Compound & Symmetry & System & Functional & Remark & Result & measured \\
\hline
In$_3$GaS$_4$ & Pm & - & PET-OMat-S+D3(BJ) (machine-learned potential) & - & shear modulus (Hill average) 18.02 GPa; Young's modulus (Hill average) 45.60 GPa; highest zone-centre vibration of the computed cell 322.2 cm⁻¹ & - \\
vanadium nitride (VN) & F-43m & (110) surface plane, film thickness 10.8 Å & DFT-LDA & - & density of states within about 0.2 eV of the Fermi level 0.812 states/eV per atom & - \\
IrCo & R-3m & (11-20) surface, 7.8 Å film & DFT-LDA & - & mean distance to the nearest neighbour 2.465 Å; distance between the film's outermost nuclei 6.394 Å; shortest distance between two atoms 2.420 Å & - \\
aluminum nitride (AlN) & - & (10-10) surface plane, film thickness 13.5 Å & PBEsol+D3(BJ) & - & electron affinity 3.02 eV & AlN (P63mc): electron affinity 1.9 eV \\
Si$_3$H & - & 2D form, Cl substituted for the outermost H atoms & GGA-PBE & - & mean distance to the nearest neighbour 2.224 Å; height between the outermost atoms 11.24 Å; distance from a replaced site to the nearest atom of the rest of the film 2.081 Å & - \\
antimony telluride (Sb$_2$Te$_3$) & R-3m & 2D form, number of layers: 2 & revPBE+D3(BJ) & - & mean electron effective mass 0.09 m_e & - \\
tantalum disilicide (TaSi$_2$) & I4/mmm & (001) surface plane, film thickness 4.1 Å & revPBE & - & work function 4.45 eV & TaSi2 (P6222): work function 4.71 eV (298 K) \\
GeS2 & P42/nmc & sheet, 1 layer & r2SCAN+rVV10 & - & calculated smallest direct gap 2.023 eV & - \\
HfNiGe$_2$ & Pmn2$_1$ & (100) surface plane, film thickness 5.8 Å & GGA-PBE & - & work function 4.30 eV & - \\
Ga2ScN3 & P63mc & C substituting for N (next to 3 Ga and 1 Sc), 1 in 24 & r²SCAN & - & net spin moment of the cell 1 μB; largest spin moment on one atom 0.449 μB & - \\
B6N5P & Cm & O substituting for N (site 3 of 5), 1 in 15 & MACE-MPA-0 (machine-learned potential) & - & substitution energy -0.92 eV & - \\
MnFe$_2$Co & Cmmm & (010) surface plane, film thickness 3.9 Å & GGA-PBEsol & doubtful & work function 4.97 eV & - \\
WMoO$_6$ & P4/n & - & PW91 & - & calculated widest gap near the Fermi level 0.786 eV; calculated gap between filled and empty levels 0.786 eV & - \\
YScN2 & - & (100) film, about 8 Å thick ({110} on the underlying cubic axes), with In for the outermost Y & GGA-PBEsol & - & density of states within about 0.2 eV of the Fermi level 0.208 states/eV per atom & - \\
ZrTi$_2$N$_3$ & C2/m & - & r²SCAN & - & shortest distance between two atoms 2.115 Å & - \\
Hf$_3$ZrN$_4$ & Imm2 & (100) surface plane, film thickness 6.3 Å & r2SCAN+rVV10 & doubtful: it includes the strain energy of another functional's geometry & surface energy 2.86 J/m2 & - \\